| Formula | Symmetry | Case | Method | Remark | Result |
|---|---|---|---|---|---|
| LaAg₂In | Fm-3m | - | r2SCAN | - | bulk modulus 72 GPa |
| Sr₂InRuO₆ | P2₁/c | element: O, face: (1 1 -2) | r2SCAN | - | energy of a vacancy of O in a face 2.55 eV |
| K₈Zn₈Mo₁₂O₄₇(O₂) | P1 | - | r2SCAN | - | volume 15.2 Å³/atom |
| (001)-oriented Tl₃Lu₂AlCl₁₈ surface | P2₁2₁2 | - | r2SCAN | - | semilocal ionisation energy 8.67 eV; semilocal electron affinity 6.94 eV |
| KLaTiO₄ | P4/nmm | - | HSE06 | - | formation energy -3.10 eV/atom |
| NiIn₃V₄O₁₆ | P-1 | - | r²SCAN+U | - | bulk modulus 86 GPa |
| Bi₆CdO₄(PO₄)₄ | P-1 | - | r2SCAN | - | net magnetic moment 0.00 μB/atom |
| (001)-oriented BaCo₃O₆ surface | Cmcm | - | r2SCAN | on (001), next to Ba and O | barrier to splitting gaseous H2 in r2SCAN 0.01 eV; barrier to splitting adsorbed H2 in r2SCAN 0.22 eV; transition-state energy for splitting H2 in r2SCAN 0.01 eV; energy of H2's fragments side by side in r2SCAN -0.23 eV |
| Mg₃GeTa₆O₂₀ | Cmm2 | - | HSE06 | - | net magnetic moment 0.00 μB/atom |
| TiTa₃S₆ | Cmcm | - | r²SCAN+rVV10 | - | bulk modulus 99 GPa |
| (310)-oriented Hf₃O surface | Cmmm | - | r2SCAN | - | work function 4.26 eV |
| (010)-oriented GaTi₂VO₈ surface | Pc | - | HSE06, as a correction to r²SCAN+rVV10 | - | ionisation energy by HSE06 9.41 eV |